Simulation summary

* (001)-oriented BaIr4Ge6 surface (space group I-42m, tetragonal), 4.5 Å thin film: DFT (PBEsol) calculated E_gap 0.0 eV
* NiAs-type titanium monosulphide: optB86b-vdW calculated E_gap 0.0 eV
* U2Ir2Sn (space group P4/mbm): HISS calculated E_gap 0.0 eV
* InGaAl4P6 (space group P1, triclinic): evGW@r2SCAN calculated E_gap 2.5 eV
* (110)-oriented Zr4ZnIn surface (space group C2/m, monoclinic), 14.5 Å thin film: HSE06 hybrid DFT calculated E_gap 0.0 eV
* Pt5Cu2Ga (space group Pbam), (100) surface, 13.4 Å film: HSE06 hybrid DFT calculated E_gap 0.0 eV
* ordered AlAs0.6Sb0.4 (space group Imm2, orthorhombic): HSE06 hybrid DFT calculated E_gap 1.3 eV
* Zr6AlAs2 (space group P-62m), (10-10) surface, 6.3 Å film: HISS calculated E_gap 0.0 eV
* (10-10)-oriented MgAgCl3 surface (space group P-31m, trigonal), 11.4 Å thin film: N12 calculated E_gap 3.3 eV
* hafnium(IV) sulfide (HfS2) (space group Fd-3m, cubic), (001) surface plane, 10.2 Å thin film: HLE17 calculated E_gap 1.2 eV; vs experiment: bulk HfS2 (P-3m1): band gap 1.9 eV
* trirutile lithium hexafluorogermanate: HSE06 hybrid DFT calculated E_gap 8.8 eV
* (010)-oriented La2AgCu surface (space group Pmn21, orthorhombic), 15.0 Å thin film: HSE06 hybrid DFT calculated E_gap 0.0 eV
* (110)-oriented MgPt8 surface (space group I4/mmm, tetragonal), 17.6 Å thin film: rev-vdW-DF2 calculated E_gap 0.0 eV
* Zr5CdPb3 (space group P63/mcm, hexagonal): HSE12s calculated E_gap 0.0 eV
* Pd2InSb (space group P21/c), (001) surface, 12.3 Å film: HSE06 hybrid DFT calculated E_gap 0.0 eV
* Y4SiSe3 (space group I4/mmm, tetragonal): HSE06 hybrid DFT calculated E_gap 0.0 eV